bare monoclinic HfO2(-111), C atom (bonded to H and 2 C; one of 4 alike) of intact adsorbed MgCp2, coverage 0.76 per nm²
functional: HSE06 ΔSCF on r2SCAN+rVV10 geometries
remark: its lab check passed, but had no case like this; partly dissociated, with a bond stretched by over 18%
C 1s binding energy (referenced to the vacuum level of the adsorbate-free surface, calibrated to one measured line): 289.23 eV